thermal ALD of Rh on Rh(111) from RhH(PF3)4, then (CH3)2NNH2, doses: 10 Pa for 2 s then 100 Pa for 10 s, with 5 s purges
functional: a mean-field microkinetic model on optB88-vdW//rev-vdW-DF2 (worse than guessing on published processes)
remark: this model missed its lab check; no growth of Rh, with solid Rh2P favoured; that may be false, as this functional puts deposition too far uphill; the precursor alone deposits more if its residues can form a compound
net Rh growth per cycle at 400 °C: 0.091 atoms/nm²